crystal & case & functional & stretched Al-N bond length in the TS geometry (bond breaking) [Å] & absolute value of the transition-state imaginary frequency, frozen slab [cm-1] & net atomic Bader charges summed over the adsorbate in the transition state [e] & zero-point energy contribution to the forward activation barrier [eV] \\
\hline
dissociation of adsorbed Al(N(CH$_3$)$_2$)2F into adsorbed Al(N(CH$_3$)$_2$)F and N(CH$_3$)$_2$ on Al/Ir-terminated IrAl(110) & - & rev-vdW-DF2 & 2.87 & 151 & -0.17 & -0.06 \\
dissociation of adsorbed Al(N(CH$_3$)$_2$)(Me-amd) into Al(N(CH$_3$)$_2$)* and Me-amd* on Al/Co-terminated CoAl(110) & Me-amd: N,N'-dimethylacetamidinate & rev-vdW-DF2 & 2.40 & 24 & 0.22 & -0.04 \\
reaction Al(N(CH3)2)3* → Al(N(CH3)2)2* + N(CH3)2* on Al-terminated RuAl(100) & - & rev-vdW-DF2 & 3.14 & 137 & -0.53 & -0.05 \\
reaction Al(N(CH3)2)3Br* → Al(N(CH3)2)2Br* + N(CH3)2* on Al-terminated γ-TiAl(110) & - & rev-vdW-DF2 & 2.90 & 71 & -1.60 & -0.07 \\